Simulation summary

r2SCAN+rVV10 predicts that PbSn3 in P-4m2 has a hyperbolic window width ΔE of 0.00 eV, a C* (CIE L*C*h) of 6, a L* colour parameter of 71, an a* (CIE 1976 L*a*b*) of 2, a colour coordinate b* of -6 and a minimum plasma energy over polarizations of 1.57 eV.